DFT-r2SCAN gives Ga_B in ZrFe3B2 (space group P6/mmm, hexagonal) (substituted fraction x = 1/12) (remark: doubtful: it includes the strain energy of another functional's geometry) a ΔE_sub of 1.30 eV.

LAK gives Au_Mg in wolframite-type MgMoO4 (substituted fraction x = 1/4) (remark: doubtful: it includes the strain energy of another functional's geometry) a ΔE_sub of 7.85 eV.

DFT-HSE06 predicts that Bi_Sb in Sr3SbBr3 (space group Pm-3m, cubic) (substituted fraction x = 1/4) (remark: doubtful: it includes the strain energy of another functional's geometry) has a ΔE_sub of 0.45 eV.

PET-OMat-S (machine-learned potential) gives Li_Ag (13-fold site) in TiAg2Cu3Al4 (space group Cm, monoclinic) (substituted fraction x = 1/6) a ΔE_sub of -0.29 eV.

r²SCAN+SOC predicts that Al_Ga in PtPdAgGa (space group P4mm, tetragonal) (substituted fraction x = 1/8) (remark: doubtful: it includes the strain energy of another functional's geometry) has a ΔE_sub of -0.87 eV.

DFT-r2SCAN gives Mn_Mo (site 1 of 3) in WMo7 (space group R-3m, rhombohedral) (substituted fraction x = 1/28) a ΔE_sub of 0.35 eV.

r²SCAN+SOC gives Sr_Ca in CaAuIn2 (space group Cmcm, orthorhombic) (substituted fraction x = 1/8) (remark: doubtful: it includes the strain energy of another functional's geometry) a ΔE_sub of 0.05 eV.

DFT-r2SCAN predicts that Ga_Cd (site 1 of 3) in Cd3In2GeO8 (space group P1, triclinic) (substituted fraction x = 1/6) has a ΔE_sub of -1.75 eV.